With HSE06 ΔSCF on r²SCAN+rVV10 geometries, we obtain for a surface Hf atom (bonded to 3 O and 4 F, and to S of the adsorbate; 2.1 Å below the adsorbate-free surface's top heavy atom) beside intact adsorbed MeSH on monoclinic HfO2(-111) fluorinated to 18.3 F atoms/nm² (surface concentration Γ = 0.76 nm⁻²) (remark: its lab check passed, but had no case like this; the surface is metastable, as it has a lower form; a bond of the surface opens; less sure for a transition metal in a compound) a core-level Hf 4f7/2 binding-energy shift (relative to the substrate's own line) of 0.91 eV.